A vacancy on the N sublattice adjacent to Ca at the Ga position (VN–CaGa) in wurtzite gallium(III) nitride (charge +2) was studied in DFT-r2SCAN (remark: such values missed their lab check), where its average initial-state N 1s core-level shift (CLS, binding-energy scale) from pristine bulk for 2 atoms in the shell 2.7 Å from the defect center, lower in value of the shell's 2 environments equals -0.28 eV, its N 1s BE shift vs. defect-free bulk in the initial-state approximation (single atom 2.7 Å from the defect centre, higher-valued of 2 environments at this distance) equals -0.21 eV, its initial-state N 1s core-level binding energy shift relative to the pristine crystal for an atom 3.0 Å from the defect center equals 1.15 eV, its initial-state contribution to the N 1s XPS binding-energy shift from the pristine crystal, averaged over 4 atoms 3.3 Å from the defect centre equals 1.19 eV and its initial-state N 1s core-level binding energy shift relative to the pristine crystal for an atom 3.9 Å from the defect center equals 1.18 eV.